First-principles data

At the DFT (PBEsol) level, aluminium tetraoxycarbide in Cmc21, no. 36 (under biaxial strain of +2% in the (001) plane) shows a mean in-plane stress (negative in compression) of 4.632 GPa.
At the HSE06 hybrid DFT level, Sc3Ga2N5 in I-4m2, no. 119 shows a calculated minimum direct band gap of 3.224 eV.
At the HSE06 hybrid DFT level, Co6Ge5Al in Cmmm, no. 65 shows an electronic density of states near the Fermi level (within about 0.4 eV) of 0.181 states/eV per atom, a spin polarisation near the Fermi level of 21.87 % and a highest spin magnetic moment among all atomic sites of 1.112 μ_B.
According to TPSS, InAlTe2 in I4/mcm, no. 140 has an average volume per atom of 30 Å³/atom.
According to DFT (PBEsol), L12 PtCo3 (under biaxial strain of -2.4% in the (110) plane) has a mean in-plane stress (negative in compression) of -12.33 GPa.
According to DFT (PBEsol), BaFePtO6 in P-31c, no. 163 (non-spin-polarized) has an electronic density of states near the Fermi level (within about 0.4 eV) of 0.782 states/eV per atom and a total energy with respect to the ferromagnetically initialised solution of 411.9 meV per Fe atom.
At the r2SCAN meta-GGA level, Cd4Se2STe in P1, no. 1 (P1 atomic arrangement with 60% mixed pairs) shows a ρ of 5.405 g/cm3, a nearest-neighbor distance averaged over all atoms of 2.627 Å, a lattice constant a of 8.357 Å, a b-axis length of 8.358 Å and a unit-cell edge length c of 8.739 Å.
At the DFT (PBEsol) level, ScNbMnFe in P4/nmm, no. 129 shows an average volume per atom of 14 Å³/atom.
At the HSE06 hybrid DFT level, GaAl4P2As3 in R3m, no. 160 (shear strain of +1.8% between the [11-20] and [0001] directions) shows a calculated band-gap energy of 1.9 eV.
According to OFR2, FeF3 in Pm-3m (spins parallel) has a total magnetic moment per atom of 1.2 μB per atom.
At the DFT-LDA level, In3Ga2Sb5 in C2, no. 5 (remark: doubtful: it includes the strain energy of another functional's geometry) shows a formation energy of -0.1 eV per atom.
According to DFT-LDA, PbCdSeTe in P-4m2, no. 115 (constrained to the HgCdSeTe lattice) (remark: doubtful: the gap is so narrow that the bands may be crossed or inverted) has a calculated band-gap energy of 0.1 eV.
According to HSE06 hybrid DFT, PbMg4S3Se2 in I4mm (on the lattice of PbCd4S3Se2) has a calculated minimum direct band gap of 1.778 eV.
At the DFT (PBEsol) level, NbSn2 in Fddd, no. 70 (constrained to the WSn2 lattice) shows a compression modulus of 147 GPa.
At the r2SCAN meta-GGA level, Hf6RhPb2 in P-62m, no. 189 shows a lattice constant a of 8.009 Å, a unit-cell edge length c of 3.490 Å, a ρ of 13.61 g/cm3, a nearest-neighbor distance averaged over all atoms of 2.854 Å, a min. Hf–1NN distance of 2.638 Å and a longest Hf bond length in the first coordination shell of 3.490 Å.
At the HSE06 hybrid DFT level, Pb2STe in C2/m, no. 12 shows an average volume per atom of 30 Å³/atom.
According to PET-MAD-S 1.6 (machine-learned potential), Nb2BiS6 in C2/m, no. 12 (under biaxial strain of -1.5% in the (001) plane) has an elastic strain energy of 5.339 meV atom⁻¹ and a mean in-plane stress (negative in compression) of -2.449 GPa.
According to MACE-MPA-0 (machine-learned potential), Sc3CoCd in P63/mmc, no. 194 has a frequency of the lowest Γ-point optical mode (negative values denote imaginary frequencies) of -52.77 1/cm.
At the r2SCAN meta-GGA level, KBiZr2O6 in R3 shows an electron effective mass m* of 0.61 m_e.
According to HSE06+D3, BNH5F in Cmc21, no. 36 (remark: doubtful: two programs disagree under rev-vdW-DF2) has an average volume per atom of 8 Å³/atom.
According to DFT (PBEsol), TiGa7 in Fm-3m (-0.5% biaxial strain in the (001) plane) has an electronic density of states near the Fermi level (within about 0.2 eV) of 0.525 states/eV per atom, an elastic strain energy of 0.349 meV atom⁻¹ and a mean in-plane stress (negative in compression) of -0.538 GPa.
At the DFT (PBEsol) level, Nb6AgAu3 in Amm2, no. 38 (remark: without LO-TO splitting) shows an ω_max(Γ) of 247 1/cm.
At the PET-OMat-S (machine-learned potential) level, Y2Pt10Cd3Ga in Amm2, no. 38 shows an average volume per atom of 17 Å³/atom.
According to r²SCAN+D3(BJ), VMo3S7Se in Cm (on the lattice of TaMo3S7Se) has an electronic density of states near the Fermi level (within about 0.4 eV) of 0.282 states/eV per atom.